{"compound": "monoclinic Ti2V4MoWSi4", "space_group": "No. 8", "method": "r²SCAN", "W–neighbour distance averaged over the 14 closest atoms [Å]": 2.823, "Mo–neighbour distance averaged over the 14 closest atoms [Å]": 2.823}